rhombohedral Li$_{12}$BiNb$_3$O$_{16}$ (13-41) surface (R3m) by r2SCAN meta-GGA -> specific surface energy 0.83 J m⁻²
PdIn14Ge6S28 (P-1), (001) surface by r2SCAN meta-GGA -> specific surface energy 0.18 J m⁻²